First-principles data

The reaction O-H* + Ru(EtCp)2 → O-Ru(EtCp)* + EtCpH (Ru(EtCp)2 = bis(ethylcyclopentadienyl)ruthenium) at a full inhibitor layer of pivalic acid (bound by tBuCOOH + OH* → C5H9O2* + H2O; 2.8 per nm²), less one molecule per cell, on amorphous SiO2 surface with an OH density of 4.1 nm⁻² (cell footprint 1.45 nm²) was studied in HSE06-D3(BJ)//r2SCAN+rVV10 (remark: not checked against measurements; an unconfirmed saddle; one patch of a glass that a learned potential made; the slab has a lower form), where its apparent barrier (transition state vs. separated reactants) equals 1.27 eV and its transition-state energy relative to the adsorbed state equals 2.29 eV.